## free-standing (010) slab of antipolar orthorhombic (Pbca) ZrO2 with 6 cation layers, indices in the a, b, c = 10.1, 5.3, 5.1 Å setting, adsorbate-free
LDA on r²SCAN+rVV10 geometries results
remark: not checked against measurements; it may have no barrier to the lower form; only metastable
surface energy (mean of both faces): 1.80 J/m²
energy relative to the bulk monoclinic (P21/c) phase: 505.4 meV per cation
magnitude of the difference between its faces' vacuum levels: 0.00 eV

## free-standing (001) slab of antipolar orthorhombic (Pbca) HfO2 with 6 cation layers, -3% biaxially strained bare slab, indexed to a 10.0 × 5.2 × 5.0 Å cell
PBEsol on r²SCAN+rVV10 geometries results
remark: not checked against measurements; it may have no barrier to the lower form; only metastable
surface energy (mean of both faces, relative to the equally strained crystal): 1.85 J/m²
energy relative to the bulk monoclinic (P21/c) phase without strain: 610.5 meV per cation
magnitude of the difference between its faces' vacuum levels: 0.00 eV